Calculated properties

crystal, symmetry, case, theory, remark, shortest bond length from Ga to its first coordination sphere [angstrom]
CaGaAlSe2S2, P21, "+1.6% biaxial strain in the (010) plane, other dimensions held", r2SCAN, doubtful: two programs disagree under PBEsol, 2.282